Calculated properties

## NaCu2VSe4 [P-42m]
GGA-PBEsol results
elastic stiffness c11: 59.18 GPa
elastic stiffness c12: 12.51 GPa
elastic stiffness c13: 6.85 GPa
elastic stiffness c33: 31.55 GPa
elastic stiffness c44: -0.51 GPa

## Y3ScO6 [R-3]
r2SCAN+D3(BJ) results
atomic volume: 14 Å³ per atom

## Al4Se3S3 [Cm], under uniaxial strain of +1% in the [001] direction
HSE06+D3(BJ) results
calculated band gap E_g: 2.2 eV

## clinosafflorite (cobalt diarsenide), under uniaxial strain of -0.5% in the [010] direction
HSE06 results
calculated minimum direct band gap: 0.385 eV
experiment: unstrained CoAs2 (P21/c): band gap 0.35 eV (thermal gap, approximate)

## HfVSi2O7 [C2]
AM05 results
atomic volume: 12 Å³ per atom

## Ca2PdAu [Fm-3m], ε_biax = +1% in the (110) plane, all other strains zero
WC results
density of electronic states g(E) within roughly 0.2 eV on either side of the Fermi level: 0.460 states/eV per atom
mean Fermi velocity ⟨v_F⟩: 6.903 10⁵ m/s

## NbMoPt4 [Pmmm]
PET-MAD-S 1.6 (machine-learned potential) results
lowest zone-center optical phonon frequency (negative if imaginary): 77.45 1/cm

## W2VSi2C5 [P3m1]
r²SCAN results
atomic volume: 12 Å³ per atom

## TaPd2 [I4/mmm]
r2SCAN+D3(BJ)-ATM results
ΔH_f: -0.4 eV per atom

## Mg5SSe4 [R3m]
r2SCANh results
calculated minimum direct band gap: 3.892 eV

## 4H-zinc sulphide, under uniaxial strain of -2% in the [11-20] direction
HSE12 results
calculated minimum direct band gap: 3.736 eV
experiment: unstrained ZnS (4H, P63mc): band gap 3.85 eV

## Ag2HgGeTe4 [I-42m], (100) in-plane biaxial strain of +1%
rev-vdW-DF2 results
ΔE vs. the undeformed cell: 0.582 meV/atom
half-trace of the in-plane stress tensor (compression negative): 0.308 GPa